YbGa2 [P6/mmm] by r2SCAN meta-GGA → L* 80, CIELAB a* -6, CIE 1976 b* coordinate 0.00, CIE 1976 a,b chroma 6